DFT results

[Ti(C₆H₅O)(OH)₃(H₂O)] (solvent: water), distorted trigonal bipyramidal, singlet, ligand bound by 1 phenolic O; ligand, in any protonation state: phenolate; B3LYP-D4/C-PCM with no outer waters; bond length from Ti to the ligand's phenolic O: 1.846 Å; shortest distance from Ti to a coordinated hydroxide oxygen: 1.834 angstrom; largest Ti–O(hydroxido) bond distance: 1.851 angstrom; length of the Ti–O(aqua) bond: 2.308 angstrom